* ordered ZnTe0.5S0.5 (space group P-4m2, No. 115), electrons: r²SCAN with spin–orbit coupling Seebeck coefficient S at T = 900 K and doping concentration 1e+18 cm⁻³ -420 μV/K, Seebeck coefficient S at T = 900 K and doping concentration 1e+19 cm⁻³ -231 μV/K, Seebeck coefficient S at T = 900 K and doping concentration 1e+20 cm⁻³ -93 μV/K
* hemimorphite (Zn4Si2O7(OH)2·H2O), electrons: r²SCAN with spin–orbit coupling Seebeck coefficient S at T = 900 K and doping concentration 1e+18 cm⁻³ -527 μV/K, Seebeck coefficient S at T = 900 K and doping concentration 1e+19 cm⁻³ -331 μV/K, Seebeck coefficient S at T = 900 K and doping concentration 1e+20 cm⁻³ -150 μV/K
* PbGaO(BO3) (space group Pnma, No. 62), holes: HSE06 with spin–orbit coupling Seebeck coefficient S at T = 900 K and doping concentration 1e+18 cm⁻³ 734 μV/K, Seebeck coefficient S at T = 900 K and doping concentration 1e+19 cm⁻³ 536 μV/K, Seebeck coefficient S at T = 900 K and doping concentration 1e+20 cm⁻³ 338 μV/K, Seebeck coefficient S at T = 900 K and doping concentration 1e+21 cm⁻³ 148 μV/K
* keatite SiO2, holes: HSE06 with spin–orbit coupling (remark: The holes are so heavy that they may hop rather than move in bands, which the calculation assumes) Seebeck coefficient S at T = 900 K and doping concentration 1e+18 cm⁻³ 854 μV/K, Seebeck coefficient S at T = 900 K and doping concentration 1e+19 cm⁻³ 655 μV/K, Seebeck coefficient S at T = 900 K and doping concentration 1e+20 cm⁻³ 457 μV/K, Seebeck coefficient S at T = 900 K and doping concentration 1e+21 cm⁻³ 260 μV/K
* CuAu-ordered GaAs0.5P0.5, electrons: HSE06 with spin–orbit coupling Seebeck coefficient S at T = 900 K and doping concentration 1e+18 cm⁻³ -650 μV/K, Seebeck coefficient S at T = 900 K and doping concentration 1e+19 cm⁻³ -455 μV/K, Seebeck coefficient S at T = 900 K and doping concentration 1e+20 cm⁻³ -276 μV/K, Seebeck coefficient S at T = 900 K and doping concentration 1e+21 cm⁻³ -130 μV/K
* BaAgF5 (space group P-1, No. 2), holes: r²SCAN with spin–orbit coupling (remark: The undoped crystal's own electrons and holes change the coefficient by 10 μV/K or more up to 10¹⁸ per cm³ at 900 K, and the second set's often at heavier doping and lower temperature too. Those values hang on the gap, and on giving electrons and holes the same relaxation time. r2SCAN usually makes a gap too narrow. HSE06 gives these bands a gap of 2.98 eV) Seebeck coefficient S at T = 900 K and doping concentration 1e+18 cm⁻³ 749 μV/K, Seebeck coefficient S at T = 900 K and doping concentration 1e+19 cm⁻³ 597 μV/K, Seebeck coefficient S at T = 900 K and doping concentration 1e+20 cm⁻³ 399 μV/K, Seebeck coefficient S at T = 900 K and doping concentration 1e+21 cm⁻³ 196 μV/K
* Ba3SiS5 (space group Pnma, No. 62), electrons: HSE06 with spin–orbit coupling Seebeck coefficient S at T = 900 K and doping concentration 1e+18 cm⁻³ -703 μV/K, Seebeck coefficient S at T = 900 K and doping concentration 1e+19 cm⁻³ -505 μV/K, Seebeck coefficient S at T = 900 K and doping concentration 1e+20 cm⁻³ -311 μV/K, Seebeck coefficient S at T = 900 K and doping concentration 1e+21 cm⁻³ -134 μV/K
* Sr2Nb2O7 (space group C2/m), electrons: HSE06 with spin–orbit coupling Seebeck coefficient S at T = 900 K and doping concentration 1e+18 cm⁻³ -785 μV/K, Seebeck coefficient S at T = 900 K and doping concentration 1e+19 cm⁻³ -586 μV/K, Seebeck coefficient S at T = 900 K and doping concentration 1e+20 cm⁻³ -388 μV/K, Seebeck coefficient S at T = 900 K and doping concentration 1e+21 cm⁻³ -185 μV/K